bare CoSi2(111), ending in a Si-Co-Si trilayer, surface Co atom (bonded to 7 Si, and to C of the adsorbate; 0.3 Å below the adsorbate-free surface's top heavy atom) beside intact adsorbed CO, coverage 0.91 per nm² | r²SCAN ΔSCF on r²SCAN+rVV10 geometries (remark: its lab check passed, but had no case like this; its calibration, in a metal, may not carry over) | Co 2p3/2 core-level binding energy relative to EF (calibrated against one experimental peak) 779.03 eV
bare Co(0001) slab, surface Co atom (bonded to 9 Co, and to Cl of the adsorbate; level with the adsorbate-free surface's top heavy atom; one of 2 alike) beside reacted ClF3 (split into Cl (on Co) and 3 × F (on Co)), coverage 1.19 per nm² | r²SCAN ΔSCF on r²SCAN+rVV10 geometries (remark: its lab check passed, but had no case like this; its calibration, in a metal, may not carry over; other products may be lower; about the mean of a spin-split line) | Co 2p3/2 core-level binding energy relative to EF (calibrated against one experimental peak) 778.22 eV